{"formula": "TiSiN2O", "sg": "Cc", "case": "(010) surface, 5.8 Å film", "xc": "HSE", "electron affinity (EA) [eV]": 2.83}
{"formula": "In3P2Sb", "sg": "Imm2", "case": "(010) surface, 19.3 Å film", "xc": "GGA-PBEsol", "electron affinity (EA) [eV]": 4.28}
{"formula": "chalcopyrite CuGaSe2(110) slab", "sg": "I-42d, #122", "case": "4.0 Å thick film", "xc": "GGA-PBE", "electron affinity (EA) [eV]": 3.77, "experiment": "CuGaSe2 (I-42d): electron affinity 4 eV"}
{"formula": "Bi2Br3I3", "sg": "Cm, #8", "case": "freestanding sheet, thickness of 2 layers", "xc": "r2SCAN+rVV10", "remark": "doubtful", "electron affinity (EA) [eV]": 3.95}
{"formula": "CdSiAs2", "case": "(11-20) slab, about 8 Å thick, orientation given in the ordered crystal's axes, with phosphorus in place of the outermost arsenic", "xc": "PBE+D3(BJ)", "electron affinity (EA) [eV]": 4.58}
{"formula": "Ba2Si", "sg": "Fm-3m", "case": "(111) surface, 13.9 Å film", "xc": "HSE", "electron affinity (EA) [eV]": 1.63}
{"formula": "Al3PAs2(100) slab", "sg": "I-4m2, #119", "case": "6.0 Å thick film", "xc": "r²SCAN", "electron affinity (EA) [eV]": 5.02}
{"formula": "HgZrS3", "sg": "R-3c", "case": "(11-20) surface, 13.2 Å film", "xc": "GGA-PBEsol", "electron affinity (EA) [eV]": 5.27}
{"formula": "Hf2SnS3Se3", "case": "freestanding sheet", "xc": "GGA-PBE", "electron affinity (EA) [eV]": 5.49}
{"formula": "MgSnI6", "case": "freestanding sheet", "xc": "HSE", "electron affinity (EA) [eV]": 5.31}
{"formula": "diamond cubic Si", "sg": "Fd-3m", "case": "(110) surface, 9.6 Å film, hydrogen-capped", "xc": "rSCAN", "electron affinity (EA) [eV]": 3.61}
{"formula": "Ge", "sg": "I4/mmm", "case": "(110) surface, 12.2 Å film, hydrogen-capped", "xc": "LDA", "electron affinity (EA) [eV]": 4.06}